{"compound": "FeSb4O12", "space_group": "P1, #1", "system": "121Sb Mössbauer spectrum", "method": "DFT-r2SCAN", "average isomer shift relative to InSb [mm/s]": 8.30}
{"compound": "Ca2Rh3PtSb4", "space_group": "P-4m2, #115", "system": "121Sb Mössbauer spectrum", "method": "DFT-r2SCAN", "average isomer shift relative to InSb [mm/s]": 1.66}
{"compound": "Pr3Pd6Sb5", "space_group": "Pmmn, #59", "system": "121Sb Mössbauer spectrum", "method": "DFT-r2SCAN", "average isomer shift relative to InSb [mm/s]": 1.29}
{"compound": "CoAuSb6", "space_group": "C2/m", "system": "121Sb Mössbauer spectrum", "method": "r²SCAN+rVV10", "average isomer shift relative to InSb [mm/s]": -1.53}